Simulation summary

crystal, case, functional, remark, "shortest Cl–Ta distance between the molecule and the surface (Cl in the molecule, Ta in the surface) [Å]", "shortest Mo–N distance between the molecule and the surface (Mo in the molecule, N in the surface) [Å]", largest Mo-Cl bond stretch on adsorption [%], Bader net charge of the adsorbate [e]
bare cubic-phase TaN(100) with a distortion, "MoCl5 adsorbed, 1.54 nm² surface unit cell", r²SCAN+rVV10, includes a rearrangement of the surface; the ideal slab's distortion is peculiar to this cell, 2.41, 2.25, 12, -1.80